Computed values

Formula	Space group	Functional	EST (electron) [eV]	Separation between the self-trapped electron level and the bottom of the conduction band [eV]	E_CBM − E_level for an electron self-trapped on molybdenum [eV]
KLiMoO4	Cc	r²SCAN	0.98	2.23	2.23